Computed values

- interstitial oxygen in amorphous InGaZnO<sub>4</sub>, at a site where it rests at charge 0 as a peroxide ion, with O bonded to Ga at 1.91 Å, In at 2.63 Å, and O bonded to In at 2.17 Å, In at 2.24 Å: r2SCAN meta-GGA (remark: a learned potential made the glass; not checked against measurements, and a related check on crystals missed; a single hole may be bound too weakly; one site in one model; includes a lasting rearrangement of the glass; a lower form of another sort isn't counted) effective correlation energy U_eff -0.87 eV